Calculated properties

Q: What does hybrid DFT (HSE06) give for the vacancy–vacancy complex (VC–VSi) in 4H-silicon carbide (4H polytype, charge -1, spin 1/2, on the quasi-cubic site of C and the quasi-cubic site of Si, about Cs symmetry, nucleus: Si with 4 C at 1.78 to 1.91 Å, 3.69 Å from the atom with the most spin, mean of 2 alike) (remark: the isotropic part lacks core polarization)?
A: The ²⁹Si principal hyperfine coupling constant (smallest in magnitude) is 4.43 MHz, the intermediate-magnitude principal value of the ²⁹Si hyperfine tensor is 5.14 MHz and the ²⁹Si principal hyperfine coupling constant of largest magnitude is 5.32 MHz.

Q: What does r²SCAN+rVV10//rev-vdW-DF2 give for the reaction AlClF* → AlCl* + F* on Al-terminated Al3Ta(110) (remark: this method puts whole depositions too far uphill)?
A: The reaction energy with each species adsorbed separately is 0.80 eV.

Task: estimate the RPA@PBEsol//r²SCAN+rVV10 result for HfCl₄ adsorbed on the clean Ru(0001) surface (associative (non-dissociative) adsorption at 0.99 nm⁻²) (remark: not checked against measurements).
Answer: E_slab+ads − E_slab − E_ads,free -2.38 eV

Task: estimate the r²SCAN+rVV10 result for one Sn atom on free-standing monolayer 1H-WSe2 with two Se vacancies, one in each face and as close as they can be (where it lands, in a periodic sheet of 79 atoms).
Answer: HOMO energy relative to the vacuum level on the atom's side -4.90 eV and lowest unoccupied molecular orbital (LUMO) energy with respect to the vacuum on the atom's side of the sheet -4.30 eV

Q: What does r²SCAN+rVV10 give for monoclinic (P21/c) HfO2 with V on 6.25% of the cation sites and N on 3.12% of the anion sites (stress-free, one quasi-random Hf30V2O62N2 cell)?
A: The V effective coordination number is 3.1, the average bond length lav of V is 1.771 Å, the Hf effective coordination number is 6.7, the average bond length lav of Hf is 2.125 Å, the O effective coordination number is 3.4 and the average bond length lav of O is 2.117 Å.

Q: What does transition-state theory on ωB97M-V//r²SCAN+rVV10 give for the reaction [C5H7O2]* + Ru(EtCp)2 → EtCp* + [C5H7O2]Ru(EtCp) (Ru(EtCp)2 = bis(ethylcyclopentadienyl)ruthenium) at a full inhibitor layer of acetylacetone (enol) (bound by Hacac + NH2* → C5H7O2* + NH3; 3.4 per nm²), less one molecule per cell, on amorphous Si3N4 with 4.3 NH2 and 4.3 NH per nm² (1.16 nm² cell, gas at 10 Pa) (remark: not checked against measurements; from a constrained structure, not a true saddle; its edge-sharing tetrahedra may be unusually reactive; one patch of a glass that a learned potential made; the final products' energy is unknown; the slab has a lower form; with estimated vibrations)?
A: The log10 of the net rate per site in s⁻¹ at 150 °C, ignoring competing reactions is -71.0, the log10 of the net rate per site in s⁻¹ at 250 °C, ignoring competing reactions is -57.7 and the log10 of the net rate per site in s⁻¹ at 350 °C, ignoring competing reactions is -48.7.

Q: What does DFT (r2SCAN) give for the (411) twin boundary in rutile TiO2 (remark: from thin grains and few k-points, so it can be tenths of an eV off; the two grains' band edges are offset, which narrows the gap; may depend on the cell's size; a lower structure may exist; the boundary is a wide layer)?
A: The highest occupied state energy referenced to the bulk valence-band maximum is -0.24 eV and the lowest empty level relative to the bottom of the bulk conduction band is 0.13 eV.

Q: What does transition-state theory on optB88-vdW//r²SCAN+rVV10 give for the reaction O-H* + Ru(PhEt)(Et-chd) → O-Ru(PhEt)(Et-chd·H)* (Ru(PhEt)(Et-chd) = (1-ethyl-1,4-cyclohexadiene)(ethylbenzene)ruthenium) on amorphous Al₂O₃ surface bearing 7.2 OH groups per nm² (surface cell area 1.11 nm², p = 10 Pa) (remark: r2SCAN+rVV10 missed its lab check on sticking probabilities; a lower path may exist; crowded by its periodic images; one patch of a glass that a learned potential made; the product can fall back, so it assumes a further step that takes 1 s; the slab has a lower form)?
A: The log10 of the net rate per site in s⁻¹ at 150 °C, ignoring competing reactions is -12.2, the log10 of the net rate per site in s⁻¹ at 250 °C, ignoring competing reactions is -12.0, the log10 of the net rate per site in s⁻¹ at 350 °C, ignoring competing reactions is -12.7 and the log10 of the net rate per site in s⁻¹ at 450 °C, ignoring competing reactions is -13.2.

Q: What does harmonic transition-state theory on rev-vdW-DF2 give for the reaction Al(CH3)2Cl* → Al(CH3)Cl* + CH3* on Al-terminated RuAl(100) (remark: this method missed its lab check on barriers)?
A: The log10(k1/s⁻¹), forward step, T = 200 °C is 3.9, the log10(k1/s⁻¹), forward step, T = 300 °C is 5.6, the log10(k1/s⁻¹), forward step, T = 400 °C is 6.7, the log10 of the backward rate constant in site⁻¹ s⁻¹ at 300 °C and unit coverages is 7.7 and the log10 of the reactive sticking coefficient at 300 °C is 0.0.

Q: What does r²SCAN+rVV10 give for cadmium-doped HfO₂ in the polar Pca2_1 phase, Cd on 3.12% of cation sites with compensating V_O on 1.56% of O sites (zero stress, single Hf₃₁CdO₆₃ SQS cell, homogeneous polarization switching with polar and spacer layers interchanged)?
A: The mean distance moved by the anions relative to the cations is 0.553 Å and the path-averaged effective charge of an anion is -1.95 e.

Q: What does HSE06-D3(BJ)//r²SCAN+rVV10 give for the ligand transfer O* + SF4 → O-SF3* + F*, which hands F to a top In atom (originally bonded to 5 O) on clean In₂O₃(111) surface of the bixbyite phase (simulation cell with a 1.78 nm² cross-section parallel to the surface) (remark: not checked against measurements)?
A: The energy of adsorption before the reaction step (negative if bound) is -0.83 eV.

Task: estimate the ωB97M-V//ωB97X-D3(BJ) result for the gas-phase dissociative electron attachment e⁻ + Ta(NEt)F3 → TaF3 + NEt⁻ (remark: not checked against measurements).
Answer: 0 K thermochemical limit for the reaction 5.41 eV

Task: estimate the r²SCAN+rVV10 result for the reaction Si-Si + H2 → Si-H + H-Si of one molecule with one Si-Si bond in hydrogenated amorphous SiC with 42 atomic percent hydrogen (simulated as Si₄₀C₄₄H₆₀) (at one 2.29 Å bond picked for a low transition state, with the attacked Si bonded to 2 C and 2 Si, and the leaving Si to 1 H, 2 C and 1 Si at angles of 94°, 107° and 116° to the bond) (remark: the glass is a bond-switching model).
Answer: ZPE(pre-reaction complex) − ZPE(free molecule) − ZPE(empty glass) 0.10 eV

Q: What does B2GP-PLYP-D3(BJ)//ωB97X-D3(BJ) give for the gas-phase dissociative electron attachment e⁻ + Rh(EtCp)(C2H4) → Rh(C2H4)⁻ + EtCp (remark: not checked against measurements)?
A: The 0 K thermochemical limit for the reaction is 3.30 eV.

Q: What does DFT (r2SCAN) give for interstitial Cl in amorphous In-Ga-Zn oxide (In:Ga:Zn = 3:1:1) (charge -1, as a chloride ion, with Cl bonded to Ga at 2.35 Å, Ga at 2.68 Å) (remark: a learned potential made the glass)?
A: The wavenumber of the highest harmonic normal mode of the defect in a frozen host is 307 cm^-1 and the Bader charge of that Cl is -0.69 e.

Task: estimate the harmonic transition-state theory on RPBE//rev-vdW-DF2 result for fluorine loss from adsorbed SiF₄ (SiF₄* → SiF₃* + F*) on the Ni/Si-terminated NiSi(010) slab with bulk axes b < a < c.
Answer: log10(k1/s⁻¹), forward step, T = 200 °C 1.5, log10(k1/s⁻¹), forward step, T = 300 °C 3.3, log10(k1/s⁻¹), forward step, T = 400 °C 4.6, log10 of the backward rate constant in site⁻¹ s⁻¹ at 300 °C and unit coverages -0.5 and log10 of the reactive sticking coefficient at 300 °C -12.6

Task: estimate the DFT (r2SCAN) result for AlN (aluminum nitride) (space group No. 186) (wurtzite, [2-1-10] tension under constant 2 GPa hydrostatic tensile stress, other stress components relaxed, stress and strain relative to the hydrostatic state).
Answer: length of the most stretched Al–N bond at 0% tensile strain 1.893 Å, length of the most stretched Al–N bond at 1% tensile strain 1.899 Å, length of the most stretched Al–N bond at 2.5% tensile strain 1.908 Å, length of the most stretched Al–N bond at 5% tensile strain 1.924 Å, length of the most stretched Al–N bond at 7.5% tensile strain 1.941 Å and length of the most stretched Al–N bond at 10% tensile strain 1.959 Å

Q: What does ωB97M-V/SMD//B3LYP-D4 give for NH₃-mediated hydrolytic cleavage of the silicon–hydrogen bond of Si(SiH₃)₃-H (a molecular model of silicon) in water (associative pathway, 3 additional explicit waters, etchant concentration 1 mol/L) (remark: this method missed its lab check)?
A: The ΔG‡ component at 25 °C from the electronic energy in vacuum is 74.4 kJ/mol, the continuum solvation contribution to the Gibbs energy of activation at 25 °C is -17.2 kJ/mol, the ZPE contribution to ΔG‡ at 25 °C is -5.3 kJ/mol, the thermal contribution to the activation enthalpy (excluding zero-point energy) at 25 °C is -2.1 kJ/mol and the entropy correction (-TΔS) to the Gibbs activation energy at 25 °C is 59.1 kJ/mol.

Q: What does DFT (r2SCAN) give for Ru substituting for Al at the Σ5 (210)[001] symmetric tilt grain boundary in L12 Al3Sc (substituting on the most open Al site, one solute atom per 1.12 nm²) (remark: not checked against measurements)?
A: The solute binding energy relative to a substitutional site in bulk Al₃Sc, negative if bound is -0.97 eV.

Task: estimate the r²SCAN with semicore states result for an O atom (bonded to 2 Ga and 1 Zn at 1.86 to 1.98 Å) in In-Ga-Zn oxide (amorphous, 1:3:2 metal atomic ratio) (quenched, defect-free, sample ID 2) (remark: such values missed their lab check; a learned potential made the glass).
Answer: ¹⁷O QCC (C_Q) 5.80 MHz

Task: estimate the B2GP-PLYP-D3(BJ)//ωB97X-D3(BJ) result for the gas-phase dissociative electron attachment e⁻ + InMe(OtBu) → InMe⁻ + OtBu (remark: not checked against measurements).
Answer: 0 K thermochemical limit for the reaction 1.90 eV

Task: estimate the harmonic transition-state theory on RPBE//rev-vdW-DF2 result for the reaction Cu(C2H4)* → Cu* + C2H4* on Al-terminated θ-CuAl2(001) (remark: the surface itself rearranges).
Answer: log10 of the backward rate constant in site⁻¹ s⁻¹ at 300 °C and unit coverages 10.4

Task: estimate the PBE0-D3(BJ) result for the gas-phase reaction SiH3(OCH2CF3) → SiH2 + CF3CH2OH.
Answer: imaginary frequency of the transition state (absolute value) 1498 cm^-1, breaking Si-H bond length in the transition state 1.635 Å, breaking Si-O bond length in the transition state 1.905 Å and TS O-H bond distance (bond being made) 1.249 Å

Q: What does DFT (LDA) give for Li-P co-doped wurtzite AlN with 16.7% Li and 16.7% P on the cation sites (unstressed single-domain crystal, disorder represented by a single Al₃₂Li₈P₈N₄₈ quasirandom cell) (remark: the same calculation in r2SCAN+rVV10 missed its lab check; the gap is narrow, which makes responses unsure)?
A: The d33 is 11.6 pm/V, the d31 is -3.6 pm/V, the d15 is -2.0 pm/V and the effective piezoelectric coefficient d33,f of a clamped film along c is 8.65 pm/V.

Task: estimate the r²SCAN on HSE06 geometries result for copper at the hafnium position (CuHf) in monoclinic hafnia (charge -1, spin 1, about C1 symmetry, nucleus: O with 1 Cu at 2.12 Å and 3 Hf at 2.13 to 2.23 Å, 2.12 Å from the atom with the most spin) (remark: the ground state is unsure; in a test radical the isotropic part was over 25% off the all-electron value).
Answer: isotropic ¹⁷O HFCC -23.8 MHz and anisotropic ¹⁷O hyperfine coupling constant b (A∥ = a + 2b) -9.14 MHz

Task: estimate the transition-state theory on optB88-vdW//r²SCAN+rVV10 result for the reaction NH2* + BuSH → SBu* + NH3 (BuSH = butanethiol) on α-cristobalite SiO2(101) with 4.9 NH2 per nm² (1.63 nm² cell, gas at 10 Pa) (remark: r2SCAN+rVV10 missed its lab check on sticking probabilities; a higher saddle may lie on the way; the slab has a lower form; the surface is metastable, as it has a lower form).
Answer: Arrhenius activation energy of the reaction from the adsorbed state at 250 °C 1.06 eV, log10 of the first-order rate constant for reaction of the adsorbed species, in s⁻¹, at 250 °C 0.6, decadic logarithm of the reverse reaction rate constant, k in s⁻¹, at 250 °C 11.7 and lg of the reactive collision probability at the surface at 250 °C -9.9

Task: estimate the DFT (r2SCAN) result for an O atom (bonded to 1 In, 1 Ga and 2 Zn; 3.36 Å from the defect) (the lower in coupling of 2 such) at an O vacancy (charge 0; the missing O was bonded to 2 In and 1 Zn; nearest metals Zn at 1.7 Å, In at 1.9 Å, In at 2.4 Å, Zn at 2.9 Å and Zn at 3.1 Å) in amorphous InGaZnO₄ quenched at 270 K/ps (remark: such values missed their lab check; a learned potential made the glass).
Answer: ¹⁷O QCC (C_Q) -3.28 MHz and quadrupole asymmetry parameter η 0.82

Q: What does HSE06 on r²SCAN geometries give for a Zn atom (bonded to 4 O; to 5 O without the defect; 3.31 Å from the defect) at an O vacancy holding one H (charge -1; as H on metal; the missing O was bonded to 2 In and 2 Zn; nearest metals Zn at 1.9 Å, Zn at 2.0 Å, In at 2.2 Å, In at 2.4 Å and Zn at 3.3 Å) in amorphous InZnO_x (In/Zn = 1/2) (remark: such values missed their lab check; a learned potential made the glass; it may ionize in a larger cell; metals trap two of the electrons, and in HSE06 such forms are almost never as stable as charge +1)?
A: The ⁶⁷Zn NMR quadrupolar coupling parameter C_Q is -17.8 MHz.

Task: estimate the RPBE result for a Ga dangling bond (backed by three N) near the interface of SiO2 on the polar faces of Al0.25Ga0.75N (0.6 Å into the Al0.25Ga0.75N from interface 1, the metal face, (0001), of Al0.25Ga0.75N against SiO2, total charge 0, reaction: among the atoms of Ga• + HF, a step that breaks O-H and forms O-H) (remark: one path at one site in one model; a more direct path may be much lower; more than one step, with one saddle converged; not checked against measurements).
Answer: energy of the transition state relative to the final state 0.41 eV

Q: What does r²SCAN + T-matrix and Boltzmann transport give for aluminum at the gallium position (AlGa) in β-gallium(III) oxide (space group No. 12) (Ga(tet) site, uncharged defect, mean over crystallographic directions) (remark: this method missed its lab check)?
A: The critical defect density nc for a 10% loss of lattice thermal conductivity (LTC) at 300 K is 2.6e+20 cm⁻³.

Task: estimate the PBE0-D3(BJ) on r²SCAN+rVV10 geometries result for the reaction Sn-O + HF → Sn-F + H-O of one molecule with one Sn-O bond in SnO₂ in the amorphous state (single site chosen for a low-energy product: bond length 1.97 Å, Sn under attack with 5 O neighbors, departing O with 2 Sn neighbors and a bond angle of 142°) (remark: a learned potential made the glass; the molecule splits at another bond first; the attacked bond doesn't fully break).
Answer: calculated HOMO–LUMO gap of the product cell at Γ 3.16 eV

Task: estimate the rev-vdW-DF2 result for CH₂CHCH₂ adsorbed on Al/Ir-terminated IrAl(110) (1.02 nm² of surface per periodic cell).
Answer: work function at an adsorbate density of 1.0 nm⁻² 4.66 eV, average Bader charge per adsorbate at a coverage of 1.0 nm⁻² -0.23 e, work function at an adsorbate density of 2.0 nm⁻² 4.32 eV, average Bader charge per adsorbate at a coverage of 2.0 nm⁻² -0.28 e, work function at an adsorbate density of 2.9 nm⁻² 3.97 eV and average Bader charge per adsorbate at a coverage of 2.9 nm⁻² -0.32 e